Calculated properties

When a vacancy–F defect pair (V_Si–F_i) in 4H-SiC (at the k site of Si, total magnetic moment 2 μ_B for q = -1 and 1 μ_B for q = -2) is calculated with DD-r2SCAN (remark: the spin is unsure), the configuration-coordinate difference ΔQ between the q = -1 and q = -2 equilibrium geometries is 1.22 amu^½ Å and the largest shift in atomic position between the relaxed -1 and -2 charge states is 0.21 Å.